Compound, Space group, System, Theory, Surface energy [J/m²]
monoclinic Tl2Sn2S5, "C2/c, No. 15", (0 1 0) facet, r2SCAN+rVV10, 0.35
NaCl-type cadmium(II) selenide, -, (1 1 0) facet, r2SCAN, 0.44
NaAlPH, P3m1, (0001) surface, r2SCAN, 0.51
hexagonal ScPd2B, "P6222, No. 180", (20-23) facet, r2SCAN, 1.90
cubic Al8As7P, "F-43m, No. 216", (3 1 1) facet, r2SCAN, 1.13
Hf15SiO32, P1, (10-1) surface, r2SCAN, 1.40
orthorhombic ZrTaN3, "Pnma, No. 62", (1 0 0) facet, r2SCAN, 1.22
Ti3Zn2O, P4132, (110) surface, r2SCAN, 2.05